At the HSE level, KBi2ScHfOs2O12 (R3, No. 146) shows a calculated band-gap energy of 1.75 eV.
At the r²SCAN level, Sr3WTe5 (I4/mcm, No. 140) shows a net magnetization of 0.00 μ_B/atom.
At the r2SCAN+U level, ZrV2O4 (P4122, No. 91) shows a net magnetization of 0.00 μ_B/atom.
At the r²SCAN level, NaScGaZr2N5 (R3m, No. 160) shows a K0 of 156 GPa.